Simulation summary

Task: estimate the r²SCAN+rVV10 result for octafluorocyclobutane adsorbed on fluorinated α-Al2O3(0001), with 15.3 bridging F per nm² (coverage 0.73 per nm², intact).
Answer: net QTAIM charge of the adsorbate 0.00 e and VL shift upon adsorption 0.00 eV